First-principles data

PBEsol gives SrNbNO2 (Ima2) a formation energy of -2.38 eV/atom. M05 predicts that Al1 B1 N2 (Pmc2₁) has a calculated band gap of 6.53 eV. r²SCAN+rVV10 predicts that Hf1 Pt1 Se6 Zr1 (P3m1) has a lattice constant a of 3.745 Å, a lattice constant c of 17.87 Å, a density of 7.181 g/cm³ and a mean distance to the nearest neighbour of 2.623 Å. PBEsol gives B6 Ga1 Hf2 (P6/mmm) a bulk modulus of 201 GPa. GW (G₀W₀@r²SCAN) predicts that As2 Ga5 Sb3 (Imm2) (using the Al₅As₂Sb₃ cell parameters) has a calculated band gap of 0.73 eV. HSE06+D3(BJ) gives Ti3TeSe5 (P31m) a formation energy of -1.20 eV/atom. In the lab, Al4C3 (R-3m) shows a formation enthalpy of -215.8 kJ/mol (298 K). PBEsol predicts that rhombohedral aluminium carbide has a formation energy of -0.11 eV/atom. r²SCAN+SOC predicts that Ag1 I4 Li3 (I4̄2m) has a formation energy of -1.23 eV/atom. PBEsol gives Hf2 O8 Pb1 Si1 (Cmm2) (remark: doubtful: two programs disagree under PBEsol) a static dielectric constant of 37.9. HSE06 predicts that Ca1 Ge1 (Cmcm) (biaxial ε_∥ = -3%, (001) plane) has a calculated band gap of 0.00 eV. PBEsol gives In1 K1 O6 Si2 (C2/c) a volume of 12.4 Å³/atom. TM predicts that Ag1 Pd1 Sr2 (P4/mmm) has a volume of 27.0 Å³/atom.